Calculated properties

With r2SCAN+SOC, we obtain for B3KS5 (P1, No. 1) a calculated E_gap of 2.89 eV.

Calculations on Al4MgSr (P6/mmm, No. 191) (-1% uniaxial strain along [11-20]) with vdW-DF-cx yield a density of states within about 0.2 eV of the Fermi energy of 0.490 states/eV per atom.

Calculations on aluminum tetraoxycarbide (Cmc21, No. 36) (+2% uniaxial strain along [010]) with r2SCAN+D3(BJ)-ATM yield a calculated Eg^dir of 4.489 eV.

Calculations on Ba2Ag5AsSe5S (Cm) with r2SCAN+rVV10 yield an atomic volume of 24.3 Å^3/atom.